We ran r2SCAN+rVV10 on the reaction In-O-H* + TiCl4 → In-O-TiCl3* + HCl (next cycle's ligand exchange; following O-H* + InMe3 → O-InMe2* + CH4 and then O-InMe2* + H2O → O-InMe(OH)* + CH4 and then O-InMe(OH)* + H2O → O-In(OH)2* + CH4; the grafted In is bonded to one O and one OH of the surface) on hydroxylated α-cristobalite SiO$_2$(101) (single silanols, 4.9 OH/nm²) (1.63 nm² cell) (remark: this method missed its lab check on barriers; a lower path may exist; other bonds change too; the starting surface has a lower form) and found that its ΔE‡ relative to the adsorbed reactants is 1.08 eV, its energy of the activated complex with the isolated reactants taken as zero is -0.49 eV and its reverse activation barrier E$_a$,r with respect to the adsorbed products is 0.30 eV.
We ran HSE06 on Pd in an interstitial position in cubic boron monoarsenide (in the lowest form on its migration path) (remark: not checked against measurements) and found that its Ω$_{rel}$ at q = 0 is 18.6 Å3.
We ran DD-PBE0 on r2SCAN+rVV10 geometries on NaTaO$_3$ in its perovskite form ((111) film at 0% biaxial strain, space group P21/c) (remark: not checked against measurements; functionals give different space groups) and found that its calculated bandgap is 4.48 eV.
When one P atom captured by the Ti monovacancy in dititanium nitride (Ti$_2$N) in P4$_2$/mnm, No. 136 (P next to 5 Ti and 1 N, host N displaced off the lattice sites) is calculated with RPBE on rescaled r2SCAN geometries (remark: not checked against measurements; the lowest interstitial has a host atom off its site, which may take a high barrier to reach; in the undisturbed crystal it would dissolve less, bind to vacancies more strongly and perhaps move faster), the vacancy trapping energy of interstitial phosphorus neglecting zero-point energy (positive when trapping is favorable) is 1.25 eV and the E$_b$(P–vacancy) for interstitial P (positive = bound, incl. r²SCAN ZPE) is 1.27 eV.
When oxygen interstitial (O_i) in amorphous In-Ga oxide with In:Ga = 2:1 (mean over sites, Fermi level at the conduction band minimum, against ½O2) is calculated with r2SCAN (remark: a learned potential made the glass; not checked against measurements, and a related check on crystals missed), the E$_f$ (q = -2) is -0.52 eV.
We ran r2SCAN on the O interstitial near the amorphous Al$_2$O$_3$/bixbyite In$_2$O$_3$(001) interface (2.7 Å into the amorphous Al2O3 from interface 2, bonded to 1 Al + 1 In + 1 O at charge +2, bonded to 2 Al + 2 In at charge -2, Fermi level at the VBM of bixbyite In2O3, against O2 molecules) (remark: one site in one model; not converged with the cell's size; its depth differs with its charge; not checked against measurements) and found that its E$_f$ (q = +2) is -0.33 eV.
We ran PBEsol on halite-type AlN with neodymium replacing 4.17% of the host cations (stress-free, one quasi-random Al46Nd2N48 cell) (remark: not checked against measurements) and found that its a-axis lattice constant is 4.114 Å.
We ran r2SCAN on a complex of a substitutional Ge atom and interstitial C in carbon (C) in Fd$\bar{3}$m, No. 227 (charge -2, Cs symmetry, local vibrational mode: the 5th highest of 5 found about its light atoms, mostly of atoms other than the defect's C) (remark: the defect has a further local mode, which wasn't calculated) and found that its harmonic vibrational frequency is 1388 cm⁻¹.
We ran r2SCAN+rVV10 on a lone Ta ad-atom on Zn(0001) and found that its shortest interatomic distance to Zn at the top of the lowest hopping barrier is 2.58 Å, its Δz from the clean surface's topmost atom, at the saddle point of the hop with the lowest activation energy is 1.92 Å, its Bader charge at the transition state for the most favourable hop is 0.36 e and its adatom spin moment magnitude (Hirshfeld) at the lowest-barrier hopping saddle point is 1.96 μB.
We ran HSE06 (relaxed in HSE06) + transition-state theory with r2SCAN prefactors on hydrogen interstitial (H_i) in amorphous In-Zn oxide with In:Zn = 1:5 (150-atom sample no. 3) (remark: a learned potential made the glass; the activation energy is too high, to judge by measurements) and found that its log₁₀(D₀ / cm² s⁻¹) for charge state +1, 100–400 °C is -1.3.
When intact adsorbed RuO4 on Si0.5Ge0.5(100)-(2×1), with one Cl on each dimer atom (coverage 0.82 per nm²) is calculated with r2SCAN on r2SCAN+rVV10 geometries (remark: one random arrangement of the alloy; at best metastable, as a reacted form is lower; a bond of the surface opens), the change in vacuum level on adsorption (after minus before) is 0.04 eV.
When an F atom (in C4F4; bonded to C; F-C 1.34 Å; one of 2 alike) of reacted hexafluorobutadiene (split into C4F4 (on Hf and O) and 2 × F (on Hf)) on pristine (001) facet of m-HfO$_2$ (coverage 0.95 per nm²) is calculated with PBEsol ΔSCF on r2SCAN+rVV10 geometries (remark: its lab check passed, but had no case like this; the surface is metastable, as it has a lower form; other products may be lower), the F 1s binding energy (referenced to the vacuum level of the adsorbate-free surface, calibrated to one measured line) is 692.67 eV.